Computed values

aqueous [Au(C3H4N2)2]⁺ ion, linear, singlet, ligand bound by 2 ring N, protonated at ring N ×2; ligand, in any protonation state: imidazole by B3LYP-D4/C-PCM with 12 explicit outer waters -> Au–N(ligand ring) bond length (mean) 2.028 Å, number of solute–outer water hydrogen bonds with the solute as donor 2, total number of HBs accepted from the outer solvating waters 0.00